Simulation summary

With rev-vdW-DF2, we obtain for interstitial O in the subsurface of Ni/Si-terminated NiSi(010) (b shortest, c longest (b < a < c), O layer of 5.2 nm⁻², 3 per cell, least tightly bound atom in the most stable site at depth ≤ 2.15 Å, with the others still on the surface) (remark: a whole plane shifted sideways, so it may depend on the slab's size; metastable, as a structure with a displaced host atom lies lower) a Δr_max of the host atoms (due to all O in the cell) of 0.93 Å and a lattice distortion energy of the host per cell, induced by all O atoms together of 1.89 eV.